We ran r²SCAN on HSE06 geometries on Ge on Al's site next to a vacancy of Al in α-Al2O3 (R-3c) (charge -1, spin 1/2, about C1 symmetry, nucleus: Al with 6 O at 1.91 to 1.93 Å, part of the defect, 3.75 Å from the atom with the most spin) (remark: the isotropic part lacks core polarization) and found that its a_iso(²⁷Al) is -0.57 MHz and its axial part b of the aluminum-27 hyperfine interaction (A∥ = A_iso + 2b) is 0.32 MHz.